Hf2TiN in Immm / DFT (r2SCAN) / elastic shear modulus 90 GPa / Young modulus 229 GPa
Pu2Si3 in Cmcm / DFT (r2SCAN) / elastic shear modulus 60 GPa / Young modulus 146 GPa
LiSnP in P63mc / DFT (r2SCAN) / elastic shear modulus 18 GPa / Young modulus 46 GPa
Fe3GaSi2 in P6/mmm / DFT (r2SCAN) / elastic shear modulus 98 GPa / Young modulus 241 GPa
ScSbS3 in P21/m / DFT (r2SCAN) / elastic shear modulus 15 GPa / Young modulus 37 GPa
WRu2 in P21/m / r2SCAN+rVV10 / elastic shear modulus 156 GPa / Young modulus 404 GPa
Fe3Al2Ge in P-3m1 / DFT (r2SCAN) / elastic shear modulus 58 GPa / Young modulus 149 GPa
kotulskite (PdTe) in P63/mmc / r2SCAN+rVV10 / elastic shear modulus 21 GPa / Young modulus 60 GPa
MgBe2Se3 in Cc / DFT (r2SCAN) / elastic shear modulus 36 GPa / Young modulus 91 GPa
BiInTe in Pbam / r2SCAN+rVV10 / elastic shear modulus 12 GPa / Young modulus 30 GPa
zircon-type ScVO4 in I41/amd / r2SCAN+rVV10 / elastic shear modulus 50 GPa / Young modulus 138 GPa
V2F7 in Pbcn / DFT (r2SCAN) / elastic shear modulus 23 GPa / Young modulus 53 GPa
L12 FeNi3 / DFT (r2SCAN) / elastic shear modulus 105 GPa / Young modulus 270 GPa
Sb4S3 in Pnma / r2SCAN+D4 / elastic shear modulus 6 GPa / Young modulus 15 GPa
Rb2Cd3O4 in Cm / DFT (r2SCAN) / elastic shear modulus 18 GPa / Young modulus 48 GPa
YTa2Ru3 in P-3m1 / DFT (r2SCAN) / elastic shear modulus 69 GPa / Young modulus 185 GPa